* Bi2SeTe2, sheet, 2L, θ = 180°, Te atop Se: PBE+D3 (remark: doubtful) ionization potential 5.05 eV
* InGaSe2, sheet, bilayer, 180° twist, Se above a hollow site: PBE+D3(BJ) (remark: doubtful) electron affinity 4.68 eV
* InGaAsP (Pmm2), superlattice with 1/1 periodicity: GGA-PBE mean distance from In to its 4 nearest neighbours 2.603 Å
* Zr2GeSiS2 (P-4m2): GGA-PBE (remark: doubtful: it includes the strain energy of another functional's geometry) formation energy -1.22 eV per atom
* Mg4SSe2Te (I-42m): TASK calculated band gap 4.53 eV
* B3 AlP: GGA-PBE lattice constant a 5.505 Å, density 2.307 g/cm³, mean distance to the nearest neighbour 2.384 Å, mean distance from P to its 4 nearest neighbours 2.384 Å [measured: a = 5.42 Å (zinc blende), density 2.4 g/cm³ (cubic, 300 K)]
* In2MgZnSi2N6 (P1), superlattice with 1/1 periodicity: GGA-PBEsol volume 11.9 Å³ per atom
* Th2Sn3Bi3 (R-3m), superlattice with 1/1 periodicity: GGA-PBEsol density of states within about 0.4 eV of the Fermi level 0.593 states/eV per atom
* BiOCl (P4/nmm): GGA-PBE (remark: doubtful: it includes the strain energy of another functional's geometry) formation energy -1.21 eV per atom [measured: formation enthalpy -366.9 kJ/mol, or -1.268 eV/atom (298.15 K)]
* WMoSe2S2 (P-6m2), superlattice with 4/4 periodicity: GLLB-SC mean electron effective mass 0.62 electron masses
* GaSe, sheet, bilayer, 0° twist, Se atop Se: PBEsol+D3(BJ) ionization potential 5.49 eV
* InGaSeTe, sheet: DFT-LDA (remark: doubtful) ionization potential 5.12 eV
* TiAlW4 (Cmme), 2 + 2 superlattice: GGA-PBEsol density 14.46 g/cm³, mean distance to the nearest neighbour 2.693 Å, lattice constant a 3.151 Å, lattice constant b 4.482 Å, lattice constant c 26.35 Å, mean distance from Ti to its 8 nearest neighbours 2.737 Å
* Ti2PI (P-6m2): revTPSS formation energy -0.70 eV per atom
* Bi2ScFeO6 (R3), superlattice with 1/1 periodicity: r2SCAN meta-GGA (remark: doubtful) mean electron effective mass 4.00 electron masses
* Hf2Ti2CN (I-4m2), superlattice with 1/1 periodicity: PET-OMAD-S (machine-learned potential) elastic constant C44 89.24 GPa, highest zone-centre vibration of the computed cell 725.5 cm⁻¹
* Co2PtCu (P2/m): GGA-PBE net magnetic moment 0.94 μB per atom
* 4H hexagonal Ag: GGA-PBEsol (remark: doubtful) density of states within about 0.4 eV of the Fermi level 0.278 states/eV per atom
* Cd2AsI, sheet, bilayer, 180° twist, I above a hollow site: PBE+D3(BJ) (remark: doubtful) ionization potential 4.18 eV
* InGaS2, sheet, bilayer, 180° twist, S on top of S: PBE+D3(BJ) (remark: doubtful) electron affinity 4.79 eV
* Al2Ga2PAs2Sb (Cm), superlattice with 2/2 periodicity: GGA-PBEsol (remark: doubtful: the gap is so narrow that the bands may be crossed or inverted) calculated band gap 0.13 eV
* WTe2, sheet, bilayer, 0° twist, Te atop Te: rev-vdW-DF2 lattice constant a 3.535 Å, mean distance to the nearest neighbour 2.733 Å, height between the outermost atoms 11.50 Å, spacing of the two layers' centres 7.863 Å
* SnPbGeSi (P-4m2), superlattice with 4/4 periodicity: SCAN (remark: doubtful: it includes the strain energy of another functional's geometry) formation energy 0.24 eV per atom
* YAlN2 (P3m1): GGA-PBEsol density 4.237 g/cm³, mean distance to the nearest neighbour 1.977 Å, lattice constant a 3.463 Å, lattice constant c 5.431 Å, mean distance from Al to its 4 nearest neighbours 2.006 Å
* Sn2GeSiO8 (Cmmm): GGA-PBEsol volume 10.4 Å³ per atom
* Sc2SeTe2, sheet, 2L, θ = 180°, Te atop Se: PBE+D3(BJ) (remark: doubtful) electron affinity 4.90 eV
* CrFeCN (P3m1), 4 + 4 superlattice: GGA-PBE density of states within about 0.4 eV of the Fermi level 0.792 states/eV per atom, spin polarisation near the Fermi level 2.54 %
* Zn4TeSeS2 (Cm), superlattice with 1/1 periodicity: HSE06@PBE calculated band gap 1.81 eV
* FeRuCo3Ni3 (Pmm2), 2 + 2 superlattice: GGA-PBE net magnetic moment 1.28 μB per atom
* Pb2ZrRuO6 (R3m): DFT-LDA (remark: doubtful: it includes the strain energy of another functional's geometry) formation energy -2.10 eV per atom
* SnPtSSeTe2 (P3m1), 2 + 2 superlattice: PBE+D3(BJ) formation energy -0.29 eV per atom
* CoPtNi (P3m1): DFT-LDA net magnetic moment 0.90 μB per atom